half-Heusler ScPdBi | r2SCAN+rVV10 | modulus of rigidity 43 GPa | elastic modulus 112 GPa
Mn16NiRh15Si16 in Cm | r²SCAN | modulus of rigidity 76 GPa | elastic modulus 197 GPa
orthorhombic Sr2TaO3N in No. 71 | r²SCAN | modulus of rigidity 86 GPa | elastic modulus 217 GPa
MnGa2I8 in C2/m | r2SCAN+U+rVV10 | modulus of rigidity 6 GPa | elastic modulus 15 GPa
rhombohedral intermetallic Zr2Zn3Ga in No. 166 | r²SCAN | modulus of rigidity 74 GPa | elastic modulus 184 GPa
1T-TiSeS | r2SCAN+rVV10 | modulus of rigidity 27 GPa | elastic modulus 65 GPa
orthorhombic scandium germanide (Sc5Ge4) in No. 64 | r²SCAN | modulus of rigidity 41 GPa | elastic modulus 107 GPa
monoclinic lithium tin telluride (LiSnTe2) in No. 15 | r²SCAN | modulus of rigidity 20 GPa | elastic modulus 49 GPa
orthorhombic TaMo3B2C2 in No. 38 | r²SCAN | modulus of rigidity 213 GPa | elastic modulus 526 GPa
cubic BaSiF6 in No. 216 | r²SCAN | modulus of rigidity 9 GPa | elastic modulus 25 GPa
monoclinic Ti3Se3S in No. 8 | r2SCAN+rVV10 | modulus of rigidity 50 GPa | elastic modulus 123 GPa
Sr24Hf3GeO32 in Pm-3m | r²SCAN | modulus of rigidity 59 GPa | elastic modulus 146 GPa